compound & space group & method & remark & mixing enthalpy with respect to Cmcm HfIrNi and Cmcm ZrIrNi [meV per atom] \\
\hline
HfZr3Ir4Ni4 & Cm & r2SCAN-L & doubtful: it includes the strain energy of another functional's geometry & 0.566 \\